compound & symmetry & system & method & remark & axial ⁴⁷Ti hyperfine coupling b (A∥ = a + 2b) [MHz] \\
\hline
anatase TiO2 & I41/amd & N on O's site next to N on O's site, charge +1, spin 1/2, about Cs symmetry, nucleus: Ti with 4 O at 1.88 to 1.93 Å and 2 N at 1.93 to 2.09 Å, 2.09 Å from the atom with the most spin & PBEsol on HSE06 geometries & hardly checked against measurements for such a metal; this charge is never the stable one; the orbital term is left out, and may be large & 0.99 \\